Calculated properties

According to PBEsol on rescaled r²SCAN geometries, one S atom captured by the Si monovacancy in IrSi (Pnma) (remark: not checked against measurements) has a log₁₀(N_vac/N_host) for a trapped S fraction of 0.5 at T = 100 °C of -63.1, a log₁₀(N_vac/N_host) for a trapped S fraction of 0.5 at T = 400 °C of -35.3 and a log₁₀(N_vac/N_host) for a trapped S fraction of 0.5 at T = 800 °C of -22.5.
According to r²SCAN+rVV10 on rescaled r²SCAN geometries, one S atom captured by the Ni monovacancy in Ni2Al3 (P-3m1) (remark: not checked against measurements; the lowest interstitial has a host atom off its site, which may take a high barrier to reach; in the undisturbed crystal it would dissolve less, bind to vacancies more strongly and perhaps move faster) has a log₁₀(N_vac/N_host) for a trapped S fraction of 0.5 at T = 100 °C of -18.6, a log₁₀(N_vac/N_host) for a trapped S fraction of 0.5 at T = 400 °C of -10.2 and a log₁₀(N_vac/N_host) for a trapped S fraction of 0.5 at T = 800 °C of -6.3.